DFT results

An O atom (bonded to 2 In, 1 Ga and 1 Zn; to 3 In, 1 Ga and 1 Zn without the defect; 2.87 Å from the defect) at an O vacancy (charge 0; the missing O was bonded to 3 In and 1 Ga; nearest metals In at 1.8 Å, In at 2.0 Å, In at 2.2 Å, Ga at 2.4 Å and Ga at 3.3 Å) in amorphous InGaZnO4 was studied in LAK on r2SCAN geometries (remark: such values missed their lab check; a learned potential made the glass), where its ¹⁷O C_Q equals 1.23 MHz.